Crystal  Case  Theory  Remark  Adsorption energy, with more negative values meaning stronger binding [eV]
SiH2I2 adsorbed on Ni/Si-terminated NiSi(111) precovered with 6.9 Cl per nm²  1.16 nm² cell  optB88-vdW//rev-vdW-DF2  the same calculation in rev-vdW-DF2 missed its lab check on clean surfaces; it may split as it lands  -0.62